{"formula": "Cd2GeSiP4", "sg": "I-4", "case": "Sn substituting for P, 1 in 20", "xc": "hybrid DFT (HSE06)", "remark": "doubtful: it includes the strain energy of another functional's geometry", "substitution energy E_sub [eV]": 1.9}